orthorhombic GaAl2As3 (gallium aluminum arsenide) (Imm2, no. 44), neutral Al self-interstitial, 30-site supercell, all Δμ = 0 relative to the elemental phases | PET-MAD-S 1.6 (machine-learned potential) | ΔE_f 2.8 eV
antifluorite Mg2Sn (Fm-3m), (111) surface, 15.6 Å film | PBEsol+D3(BJ) | ionisation energy 3.4 eV
Mg2ZnSi2GeP6 (Cm), S substituting for P (next to 1 Ge, 2 Mg and 1 Zn), 5.56% S | GGA-PBEsol | near-Fermi-level density of states (DOS, window half-width ≈ 0.4 eV) 0.226 states/eV per atom
Ga6AsSb5 (Pm), neutral Sb vacancy (site 4 of 5), 24-atom cell, from the pure elements | GGA-PBEsol | ΔE_f 2.4 eV